First-principles data

Crystal  Case  Method  Remark  Isotropic ²⁷Al hyperfine coupling a [MHz]  Axial ²⁷Al hyperfine coupling b (A∥ = a + 2b) [MHz]
2H-AlN  Hf_Al-Y_Al complex, charge -1, spin 1, about Cs symmetry, nucleus: Al with 4 N at 1.86 to 1.93 Å, 3.05 Å from the atom with the most spin  PBEsol on HSE06 geometries  the isotropic part lacks core polarization  18.8  0.43